Calculated properties

Q: What does r2SCAN give for an In atom (bonded to 5 O at 2.05 to 2.20 Å) in In-Ga-Zn oxide (amorphous, 1:2:1 metal atomic ratio) (pristine structure from quench run 6) (remark: such values missed their lab check, which had only other elements; a learned potential made the glass)?
A: The QCC C_Q for In-115 is 338 MHz and the EFG asymmetry parameter η is 0.63.

Q: What does r2SCAN give for P substituting for Si at the coincidence interface of C54 TiSi2(001) with Ta-terminated WC-type TaN(0001) (substituting for Si 3.3 Å from the interface plane, one solute atom per 1.38 nm², matched at 7:19 surface cells, rotated by 4.2°, TaN strained by -1.2% and -1.8%, with a the shortest axis and c the longest) (remark: not checked against measurements; an idealized interface, with no sites tried inside the TaN; the host has moments that may be an artifact)?
A: The segregation energy relative to a substitutional site in bulk TiSi2 (negative = favorable segregation) is -0.18 eV.

Q: What does HSE06-D3(BJ)//r2SCAN+rVV10 give for the etch step (*Si)2(*SiH)SiH + F2(g) → (*Si)2SiHF + *SiHF (F2 breaking the Si-Si dimer bond; biaxially strained by +2%) on H-terminated Si(100)-(2×1) (one H per dimer atom) (A_cell = 1.23 nm²) (remark: not checked against measurements)?
A: The E(product) − E(separated reactants) is -7.74 eV and the ΔEr for the best of the sites examined (separated reactants to product) is -7.82 eV.

Q: What does rev-vdW-DF2//r2SCAN+rVV10 give for the etch step Cl2(g) → Cl (on 1 O and 1 Ti) + Cl (on 1 Ti), with the surface's Ti-O parted (Cl2 breaking its Cl-Cl bond) on bare anatase TiO2(001) (1.28 nm² cell) (remark: not checked against measurements; a higher saddle may lie on the way; a lower path may exist; the saddle covers only a later part of the step; the saddle covers only part of the step; the surface is metastable, as it has a lower form)?
A: The transition-state energy relative to the final state, ETS − EFS is 0.23 eV.

Q: What does r2SCAN on HSE06 geometries give for osmium replacing hafnium (OsHf) in monoclinic HfO2 (charge +2, spin 1, about C1 symmetry, nucleus: Hf with 7 O at 2.02 to 2.23 Å, 3.44 Å from the atom with the most spin) (remark: hardly checked against measurements for such a metal; the isotropic part lacks core polarization)?
A: The ¹⁷⁷Hf Fermi contact hyperfine interaction is 8.30 MHz and the dipolar ¹⁷⁷Hf hyperfine coupling constant T (A∥ = a_iso + 2T) is 0.87 MHz.

Q: What does r2SCAN+rVV10 give for the band of the O-H stretch of weakly hydrogen-bonded OH bonded to Ga and Si (one mode per cell) at the reacting site after the step O-SiMe3* + GaMe3 → O-GaMe2* + SiMe4 (earlier: SiMe3(NMe2) binds at O-H and loses NMe2 as HNMe2) on (101)-oriented alpha-cristobalite SiO2 with 4.9 Q3 Si-OH surface sites per nm² (1.6 nm² per periodic cell) (remark: such values missed their lab check in r2SCAN+rVV10; the product may have lower forms; rough for a hydrogen-bonded group)?
A: The Morse estimate of the anharmonic vibrational wave number is 3393 cm^-1.

Q: What does HSE06-D3//r2SCAN+rVV10 give for Ru(EtCp)2 adsorbed on GaN(0001), with NH2 on three in four of the top Ga atoms and NH3 on the rest (undissociated, 0.95 molecules/nm²) (remark: not checked against measurements; the slab has an unscreened polarization field)?
A: The Ead (negative values indicate attraction to the surface) is -0.84 eV.

Q: What does RPBE//rev-vdW-DF2 give for the reaction Si2H6* → SiH3SiH2* + H* on Si-terminated IrSi(011) (axes b < a < c) precovered with 2.5 CH2CHCH2 per nm² (slab cell with a surface area of 1.57 nm²) (remark: the saddle has no imaginary mode on a rigid slab; the saddle is mainly another motion than the bond's breaking)?
A: The transition-state energy relative to the separately adsorbed products is 1.70 eV and the ETS − E(gas-phase reactant) is 0.73 eV.

Q: What does PBEsol ΔSCF on r2SCAN+rVV10 geometries give for a surface O atom (bonded to H and 2 Al; donating an H bond to O; 2.5 Å below the adsorbate-free surface's top heavy atom) beside the adsorbed product of the step O-H* + TiCl4 → O-TiCl3* + HCl on a-Al2O3 with OH coverage of 7.2 nm⁻² (adsorption density 0.90 nm⁻²) (remark: its lab check passed, but had no case like this; one small patch, and a learned potential made the glass; the surface is metastable, as it has a lower form; the product may have lower forms)?
A: The BE(O 1s) relative to E_vac of the surface prior to adsorption (single-line experimental calibration) is 537.59 eV and the ΔEB(O 1s) relative to the substrate line is 1.55 eV.

Q: What does PBE0-D3(BJ)//ωB97X-D3(BJ) give for the reactant complex of the gas-phase ligand exchange TaF5 + In(CH3)3 → Ta(CH3)F4 + In(CH3)2F (singlet) (remark: not checked against measurements)?
A: The enthalpy minus the summed enthalpies of the isolated reactants, all at 298 K is -7.5 kJ mol⁻¹.

Task: estimate the r2SCAN+rVV10 result for a metal–ferroelectric–metal stack (P4mm PbTiO3 (001) film, RuAl (001) electrodes with Ru termination, short-circuited) (16 cation planes, lower termination TiO2, upper termination PbO, CsCl-structured RuAl electrodes epitaxially strained to the film, no intermixing, single domain, P toward the lower interface) (remark: the same calculation in HSE06 missed its lab check; the electrode is strained by up to 8.0%; carriers spilled into the film in r2SCAN+rVV10, so barriers and fields reflect a pinned band edge, not the interface).
Answer: electron injection barrier at the electrode from which the polarization points away 0.34 eV, n-type Schottky barrier with polarisation pointing towards the interface -0.23 eV, Schottky barrier for holes ΦBp (P away from the contact) 1.68 eV and p-type SBH (polarization into the interface) 2.25 eV

Task: estimate the r2SCAN with HSE06 band edges result for iron replacing aluminum (FeAl) in ordered AlSb0.125As0.875 (space group F-43m) (ordered alloy, 16e site, 3As+1Sb neighbours, mean bond 2.49 Å, Fe at -0.07 eV and Al at -0.54 eV relative to their elemental phases, under the growth that favours the defect most) (remark: not checked against measurements).
Answer: formation energy at the VBM for charge state 0 1.41 eV, formation energy at the VBM for charge state -1 2.57 eV, formation energy at the VBM for charge state -2 4.77 eV and E_form (EF at midgap) 1.41 eV

Q: What does r2SCAN on HSE06 geometries give for the vacancy-nitrogen pair (VO–NO) in zircon (ZrSiO4) (charge 0, spin 1/2, about Cs symmetry, nucleus: O with 1 Si at 1.63 Å and 2 Zr at 2.13 to 2.26 Å, 1.63 Å from the atom with the most spin, mean of 2 alike) (remark: this charge is never the stable one)?
A: The eQV_zz/h at the ¹⁷O nucleus is -2.69 MHz and the local spin population from Voronoi analysis is 0.042 electrons.

Q: What does LAK on r2SCAN geometries give for a Zn atom (bonded to 4 O and 1 H; to 4 O without the defect; 1.80 Å from the defect) at an O vacancy holding one H (charge +1; as H on metal; the missing O was bonded to 2 In and 1 Zn; nearest metals Zn at 1.8 Å, In at 2.1 Å, In at 2.6 Å, In at 3.7 Å and Zn at 3.8 Å) in non-crystalline In-Zn oxide of metal composition In:Zn = 2:1 (remark: such values missed their lab check; a learned potential made the glass; includes a lasting rearrangement of the glass)?
A: The ⁶⁷Zn quadrupolar coupling constant C_Q is 19.7 MHz.

Q: What does r2SCAN molecular dynamics give for the recoil ejection of O from the surface of (111) surface of aluminum, initially bare, with 3.6 oxygen atoms added per square nanometer (outermost O atom with 3 O-Al bonds to the surface, 9.299 eV recoil along the outward surface normal, 0.83 nm² cell, 0 K, single trajectory)?
A: The normal kinetic energy of the O atom at 5.19 fs is 8.10 eV, the normal kinetic energy of the O atom at 11.05 fs is 5.55 eV, the normal kinetic energy of the O atom at 17.09 fs is 3.40 eV, the normal kinetic energy of the O atom at 26.59 fs is 1.98 eV, the normal kinetic energy of the O atom at 38.77 fs is 1.25 eV and the normal kinetic energy of the O atom at 51.27 fs is 0.86 eV.

Q: What does r2SCAN molecular dynamics give for one impact of a neutral 50 eV Ar atom on restructured bare β-Si3N4(0001) surface (projectile launched perpendicular to the surface, aimed to miss nitrogen 0.8 Å deep by 1.78 Å and silicon 1.9 Å deep by 0.46 Å, 0 K substrate, depths taken from the highest host atom, negative above it) (remark: one trajectory, not a mean)?
A: The instantaneous depth of the bombarding particle 26.7 fs into the trajectory is 1.03 Å, the instantaneous depth of the bombarding particle 40.5 fs into the trajectory is 1.09 Å, the instantaneous depth of the bombarding particle 87.9 fs into the trajectory is 0.10 Å, the instantaneous depth of the bombarding particle 126 fs into the trajectory is -1.11 Å, the instantaneous depth of the bombarding particle 142.7 fs into the trajectory is -1.71 Å and the instantaneous depth of the bombarding particle 176.4 fs into the trajectory is -2.92 Å.

Q: What does RPBE//r2SCAN+rVV10 give for the removal of one surface atom as H2O(g) on initially bare Cu2O(111), after adsorbing 2.4 HBr per nm² (1.24 nm² cell) (remark: not checked against measurements; a rebuilt layer, which a real surface needn't reach; an upper bound)?
A: The energy required for removal at the least strongly held site found, any ligands being taken from the surface is 0.60 eV.

Q: What does DLPNO-CCSD(T)/CBS//B3LYP-D4 plus ωB97M-V/SMD solvation give for the aqueous cleavage of the Si-Si bond of Si(NH2)3-SiH3 (a cluster model of silicon-rich nitride) by F⁻ (explicit solvation by 3 further H2O, 1 mol dm⁻³ etchant, by an associative mechanism) (remark: this method missed its lab check)?
A: The free energy of the pre-reaction complex with respect to the isolated reactants at 25 °C is 38.8 kJ mol⁻¹, the G_rel of the 1st TS (forming Si–F bond, 25 °C, zero at separated reactants) is 66.4 kJ mol⁻¹, the ΔG(INT1, adduct) at 25 °C relative to separated reactants is 51.3 kJ mol⁻¹, the free energy of the second transition state (Si–Si bond breaking) with respect to the isolated reactants at 25 °C is 58.9 kJ mol⁻¹, the free energy of intermediate 2, with the bond cleaved and a new group on the centre, relative to the isolated reactants at 25 °C is 36.5 kJ mol⁻¹ and the Gibbs free energy change at 25 °C from the isolated reactants to the third transition state (transfer of hydrogen) is 64.3 kJ mol⁻¹.

Q: What does HSE06 give for manganese replacing hafnium (MnHf) in zircon-type HfSiO4 (spin magnetic moments of 5 and 4 μB in charge states +2 and +1, respectively) (remark: the spin is unsure)?
A: The mass-weighted lattice relaxation ΔQ between the +2 and +1 charge states is 5.00 amu^½ Å and the largest single-atom relaxation between charge states +2 and +1 is 0.77 Å.

Task: estimate the RPBE//r2SCAN+rVV10 result for the etch step *OH + *OH → *O + H2O(g) (H2O forming from OH and a neighbouring OH; once the site has reacted with 2 HCl) on bare bixbyite In2O3(111) (1.78 nm² cell) (remark: not checked against measurements; the initial surface may have a lower form).
Answer: activation energy Ea 1.36 eV

Task: estimate the rev-vdW-DF2//r2SCAN+rVV10 result for the removal of one surface atom as CoI(g) on initially bare CoSi2(111), ending in a Si-Co-Si trilayer, after adsorbing 3.6 I per nm² (1.10 nm² cell) (remark: not checked against measurements; an upper bound).
Answer: energy required for removal at the least strongly held site found, any ligands being taken from the surface 6.38 eV

Q: What does RPBE//r2SCAN+rVV10 give for the reaction O(surface) + 2 HF(g) → 2 F(surface) + H2O(g) on surface obtained from bare rutile SnO2(110) by removing 2.3 O per nm² and incorporating 2 F for every O lost (1.29 nm² slab cell) (remark: not checked against measurements; sensitive to the slab's thickness)?
A: The average reaction energy from zero to this coverage is -1.47 eV and the average reaction energy from 1.6 per nm² to this coverage is -1.31 eV.

Q: What does PBE0-D3(BJ)/SMD//B3LYP-D4 give for the aqueous cleavage of the Ta-O bond of TaO(OH)2-OTaO(OH)2 (a cluster model of Ta2O5) by Cl⁻ (3 further explicit waters, etchant at 1 mol/L, a path on which the metal first binds the new group) (remark: this method missed its lab check; includes the metal's uptake of water; the metal may hold too few waters; forms with a further bridge, which can be much lower, were left out)?
A: The ΔGPC relative to isolated reactants (T = 25 °C) is -24.4 kJ mol⁻¹.

Q: What does r2SCAN on r2SCAN+rVV10 geometries give for intact adsorbed WCl5 on Cu(111) (clean surface) (adsorption density 1.14 nm⁻²) (remark: may be in another magnetic state)?
A: The Φ (with adsorbate) is 5.41 eV.

Q: What does PBEsol on HSE06 geometries give for the tantalum-aluminum pair (TaHf–AlZr) in ordered Hf0.5Zr0.5O2 (space group Pc) (polar orthorhombic phase, Hf and Zr in alternate (001) planes, charge -1, spin 1/2, about C1 symmetry, nucleus: Hf with 7 O at 2.04 to 2.25 Å, 3.49 Å from the atom with the most spin) (remark: hardly checked against measurements for such a metal; the isotropic part lacks core polarization)?
A: The ¹⁷⁷Hf Fermi contact hyperfine interaction is 19.6 MHz and the dipolar ¹⁷⁷Hf hyperfine coupling constant T (A∥ = a_iso + 2T) is 0.43 MHz.

Q: What does HISS give for P on Si's site with added H near the interface of HfO2/SiO2 on Si(001) (3.1 Å into the silicon from its upper (001) interface with SiO2 (interface 1)) (remark: one site in one model; the passivant doesn't stay bonded at the defect; the same calculation in HSE06 missed its lab check)?
A: The ε(+2/0) − E_VBM, Si is 0.30 eV.

Q: What does r2SCAN+rVV10 give for Ge(100)-(2×1):H (one H on each dimer atom) after adsorbing 0.8 HCl per nm² (1.28 nm² slab cell) (remark: a rebuilt layer, which a real surface needn't reach; from a provisional projection)?
A: The bond-averaged Cl-Ge ICOHP for added Cl atoms with Ge coordination number 1 is -6.03 eV and the average covalent bond order ICOBI between Cl and Ge for newly added Cl bonded to 1 Ge is 0.85.

Q: What does RPBE give for a zinc cluster of 3 atoms on Ru(0001) precovered with a complete H layer in fcc threefold hollows (most favorable adsorption geometry found, cluster unreacted with the surface) (remark: the same calculation in r2SCAN+rVV10 missed its lab check)?
A: The E_f/atom, referenced to the bulk metal is 0.47 eV and the binding energy per atom relative to free atoms (positive = bound) is 0.27 eV.

Q: What does optB88-vdW//rev-vdW-DF2 give for the reaction Ta(HN(CH3)2)(N(CH3)2)4(NH)* → Ta(N(CH3)2)4(NH)* + HN(CH3)2* on N-terminated ε-TaN(10-11) (remark: the same calculation in rev-vdW-DF2 missed its lab check)?
A: The Ea from the adsorbed reactant is 0.16 eV.

Q: What does r2SCAN give for a free-standing 0.64 nm thick (110) film of AuAl2 (space group Fm-3m) (3 atomic layers, 300 K, current along [001]) (remark: not checked against measurements)?
A: The ballistic conductance per width G/W at -0.2 eV relative to the Fermi level is 6.50 G₀/nm, the ballistic conductance per width G/W at -0.1 eV relative to the Fermi level is 6.38 G₀/nm, the ballistic conductance per width G/W at +0.1 eV relative to the Fermi level is 6.43 G₀/nm and the ballistic conductance per width G/W at +0.2 eV relative to the Fermi level is 6.21 G₀/nm.

Q: What does r2SCAN+rVV10 give for a shorted capacitor of tetragonal (P4mm) PbTiO3 (001) between SrO-ended SrRuO3(001) electrodes (17 cation planes thick, ending in TiO2, cubic perovskite SrRuO3 strained to fit the film, abrupt single-domain model, with Nb in place of all the outermost cations at its top interface, polarized away from the top interface, at the interface that the polarization points toward) (remark: not checked against measurements)?
A: The areal number density of film Ti to electrode O contacts is 6.6 per nm², the shortest Ti(film)–O(electrode) distance is 1.80 Å, the mean contact distance d(Ti_film–O_electrode) is 1.80 Å, the areal number density of film O to electrode Sr contacts is 26.6 per nm², the shortest O(film)–Sr(electrode) distance is 3.00 Å and the mean contact distance d(O_film–Sr_electrode) is 3.00 Å.

Q: What does rev-vdW-DF2 give for solid Cu4(C6H6F9O3P)4(O2CCF3)4 (C6H6F9O3P has SMILES FC(F)(F)COP(OCC(F)(F)F)OCC(F)(F)F) (molecular crystal, space group C2/c, 2 formula units per primitive cell, an ordered model of a disordered crystal)?
A: The ρ_calc is 2.050 g cm⁻³ and the lattice constant along the unique axis is 10.304 Å.